Computed values

Experimentally, Nb2SnC (P63/mmc) has a resistivity of 57.7 μΩ cm (211 MAX phase, 300 K). With the Boltzmann equation for a metal (on r2SCAN's electron-phonon coupling, with PBEsol's spin-orbit correction), we obtain for Nb2SnC MAX phase (P63/mmc) an electron MFP at 300 K (r²SCAN, incl. SOC correction if any) of 6.8 nm, a phonon contribution to the electrical resistivity at 300 K of 18.06 uOhm cm, a line resistivity at 8 nm linewidth and 300 K (square cross-section, r2SCAN with any spin-orbit coupling correction) of 23.7 uOhm cm, an electron Drude lifetime τD at T = 300 K from r2SCAN, with spin–orbit correction if any of 9.2 fs, a r2SCAN electrical resistivity anisotropy ratio (max/min, including any SOC correction) of 2.24 and a r2SCAN electron-phonon resistivity at 300 K in the lowest-resistivity direction, including any SOC correction of 14.73 uOhm cm.

With r²SCAN, we obtain for double perovskite Sr2YOsO6 a volume per atom of 13.8 Å^3/atom.

Calculations on SrTa8O14 (Pbam) with Boltzmann equation in r2SCAN yield a proportion of κL due to wave-like phonon tunnelling at 300 K (Boltzmann equation, r2SCAN) of 6.46 %, a ratio of largest to smallest principal lattice thermal conductivity at 300 K from the phonon Boltzmann equation at the r²SCAN level of 1.76, a minimum principal component of κph(300 K) from the BTE at the r²SCAN level of 4.15 W m-1 K-1, an average phonon linewidth-to-frequency ratio at 300 K from the Boltzmann transport equation with r2SCAN of 1.26 % and a BTE-calculated mean phonon thermal conductivity κph at 300 K using the r²SCAN functional of 5.54 W m-1 K-1.

With r2SCAN+rVV10, we obtain for ruarsite (RuAsS) (P21/c) a heat of formation of -0.62 eV atom⁻¹.